The reaction [C8H17O3P]H* + Ru(EtCp)2 → [C8H17O3P]Ru(EtCp)* + EtCpH (Ru(EtCp)2 = bis(ethylcyclopentadienyl)ruthenium) at a full inhibitor layer of octylphosphonic acid (bound by OctPO3H2 + OH* → PC8H18O3* + H2O; 4.1 per nm²) on amorphous SiO₂ with 4.1 OH/nm² (1.45 nm² supercell) was studied in r²SCAN+rVV10 (remark: not checked against measurements; from a constrained structure, not a true saddle; one patch of a glass that a learned potential made; the slab has a lower form), where its ETS relative to the separated reactants equals 5.19 eV and its transition-state energy relative to the adsorbed state equals 5.82 eV. Within r²SCAN+rVV10, the reaction O-[C3H9Si]* + Hf(NMe2)4 → O-Hf(NMe2)3* + [C3H9Si]NMe2 (Hf(NMe2)4 = tetrakis(dimethylamido)hafnium) at a full inhibitor layer of (dimethylamino)trimethylsilane (bound by SiMe3(NMe2) → SiC3H9* + C2H6N*; 1.1 per nm²) on Ru(0001), with a quarter layer of O in hcp hollows (2×2) (1.76 nm² cell) (remark: not checked against measurements; a higher saddle may lie on the way; an unconfirmed saddle) is found to have an ETS relative to the separated reactants of -0.60 eV and a transition-state energy relative to the adsorbed state of 0.42 eV. Within rev-vdW-DF2//r²SCAN+rVV10, the reaction TiBr4 → TiBr3* + Br* at a full inhibitor layer of butanethiol (bound by BuSH → C4H9S* + ½ H2; 5.6 per nm²), less one molecule per cell, on bare TiN(100) (1.78 nm² cell) (remark: not checked against measurements; an unconfirmed saddle; the inhibitors move aside, over an unknown barrier; the reference layer relaxed to a lower form) is found to have an ETS relative to the separated reactants of 0.75 eV, a transition-state energy relative to the adsorbed state of 1.17 eV and an inhibitor-induced shift in transition-state energy (inhibited minus uninhibited surface, each at its best site) of 3.54 eV. Within optB88-vdW//r²SCAN+rVV10, the reaction Hf(NMe2)4 → Hf(NMe2)3* + NMe2* (Hf(NMe2)4 = tetrakis(dimethylamido)hafnium) at a full inhibitor layer of aniline (bound by aniline → C6H6N* + ½ H2; 3.9 per nm²), less one molecule per cell, on Cu (100), bare (1.01 nm² supercell) (remark: not checked against measurements) is found to have an ETS relative to the separated reactants of 0.00 eV, a transition-state energy relative to the adsorbed state of 1.33 eV and a reaction energy before product desorption, relative to the separated reactants of -0.46 eV. The reaction [C6H6N]* + Si(OH)(OtBu)3 → OH* + [C6H6N]Si(OtBu)3* (Si(OH)(OtBu)3 = tris(tert-butoxy)(hydroxy)silane) at a full inhibitor layer of aniline (bound by aniline → C6H6N* + ½ H2; 2.7 per nm²) on W (110), bare (1.48 nm² supercell) was studied in optB88-vdW//r²SCAN+rVV10 (remark: not checked against measurements; an unconfirmed saddle), where its ETS relative to the separated reactants equals 0.35 eV and its transition-state energy relative to the adsorbed state equals 1.66 eV. Within ωB97M-V//r²SCAN+rVV10, the reaction O-H* + HfCp(OMe)3 → O-Hf(OMe)3* + CpH (HfCp(OMe)3 = (cyclopentadienyl)trimethoxohafnium) at a full inhibitor layer of aniline (bound by aniline + OH* → C6H6N* + H2O; 4.2 per nm²), less one molecule per cell, on amorphous HfO2 with 6.7 OH per nm² (1.19 nm² cell) (remark: not checked against measurements; a higher saddle may lie on the way; one patch of a glass that a learned potential made; the top may be a constrained point on the way into the layer) is found to have an ETS relative to the separated reactants of -0.47 eV, a transition-state energy relative to the adsorbed state of 0.66 eV and an inhibitor-induced shift in transition-state energy (inhibited minus uninhibited surface, each at its best site) of 1.04 eV.